Calculated properties

Within MS2, Zr2Ag [I4/mmm] is found to have an a of 3.261 Å and a cell length c of 11.871 Å. Measurements on it find a = 3.253 Å (C11b).